Computed values

Formula	Space group	System	Method	Result
Hf3ZrO8 (hafnium zirconium oxide)	Pmm2	+1.6% biaxial (100) strain at constant perpendicular cell length	GGA-PBEsol	nearest-neighbor distance averaged over all atoms 2.061 Å; shortest O–X distance (X in the first shell) 2.053 Å; maximum first-shell O–neighbour separation r_max 2.083 Å
LaLuAl2O6	P-3m1	on the lattice of YLuAl2O6	GGA-PBE	nearest-neighbor distance averaged over all atoms 1.920 Å; mean La-site bond distance (CN = 6) 2.322 Å
SnF2Br2	Cmmm	+2.4% biaxial (010) strain at constant perpendicular cell length	r2SCAN+D3(BJ)	nearest-neighbor distance averaged over all atoms 2.257 Å; shortest Sn–X distance (X in the first shell) 2.137 Å; maximum first-shell Sn–neighbour separation r_max 2.139 Å
PbBiO2Cl	Cmcm	shear strain of +6.75% between the [010] and [001] directions	GGA-PBE	nearest-neighbor distance averaged over all atoms 2.474 Å; shortest Bi–X distance (X in the first shell) 2.239 Å; maximum first-shell Bi–neighbour separation r_max 2.257 Å
Hf2ZrVO8	Pmm2	on the lattice of Hf2ZrNbO8	GGA-PBE	nearest-neighbor distance averaged over all atoms 2.041 Å; mean V-site bond distance (CN = 4) 2.001 Å
ZrTiPb2 intermetallic	Pmma	under uniaxial strain of +3% in the [100] direction, other dimensions fixed	DFT-LDA	nearest-neighbor distance averaged over all atoms 2.959 Å; shortest Ti–X distance (X in the first shell) 2.959 Å; maximum first-shell Ti–neighbour separation r_max 3.353 Å
MnFeAlAs	P21	+2% uniaxial strain along [100], other dimensions held	GGA-PBEsol	nearest-neighbor distance averaged over all atoms 2.359 Å; shortest Mn–X distance (X in the first shell) 2.366 Å; maximum first-shell Mn–neighbour separation r_max 3.020 Å
PbZrO3 (lead zirconium oxide)	Amm2	+1.6% biaxial (001) strain at constant perpendicular cell length	r²SCAN	nearest-neighbor distance averaged over all atoms 2.112 Å; shortest Zr–X distance (X in the first shell) 2.031 Å; maximum first-shell Zr–neighbour separation r_max 2.242 Å
WNbP2Cl2	P-6m2	on the lattice of WCrP2Cl2	rev-vdW-DF2	nearest-neighbor distance averaged over all atoms 2.538 Å; mean Nb-site bond distance (CN = 6) 2.565 Å
HfNb2N3 (hafnium niobium nitride)	I4/mmm	under uniaxial strain of +2% in the [001] direction, other dimensions fixed	GGA-PBEsol	nearest-neighbor distance averaged over all atoms 2.194 Å; shortest N–X distance (X in the first shell) 2.188 Å; maximum first-shell N–neighbour separation r_max 2.419 Å
RbAu intermetallic	Pm-3m	using the CsAu cell parameters	GGA-PBEsol	nearest-neighbor distance averaged over all atoms 3.614 Å; mean Rb-site bond distance (CN = 8) 3.614 Å
Hg2ZnS2Se	P3m1	using the Cd2ZnS2Se cell parameters	GGA-PBE	nearest-neighbor distance averaged over all atoms 2.499 Å; mean Hg-site bond distance (CN = 4) 2.590 Å
LaTiAl4	P6/mmm	+4.5% uniaxial strain along [11-20], other dimensions held	GGA-PBEsol	nearest-neighbor distance averaged over all atoms 2.760 Å; shortest Al–X distance (X in the first shell) 2.595 Å; maximum first-shell Al–neighbour separation r_max 3.330 Å
cubic PbVO3	-	-	GGA-PBE	nearest-neighbor distance averaged over all atoms 2.109 Å; lattice parameter along the a axis 3.896 Å; mean V-site bond distance (CN = 6) 1.948 Å
AlYO3 (aluminum yttrium oxide)	P3m1	+2% biaxial (0001) strain at constant perpendicular cell length	GGA-PBEsol	nearest-neighbor distance averaged over all atoms 1.975 Å; shortest Al–X distance (X in the first shell) 1.773 Å; maximum first-shell Al–neighbour separation r_max 1.965 Å
ScZrC2 (scandium zirconium carbide)	R-3m	using the ScTiC2 cell parameters	GGA-PBEsol	nearest-neighbor distance averaged over all atoms 2.227 Å; mean Zr-site bond distance (CN = 6) 2.229 Å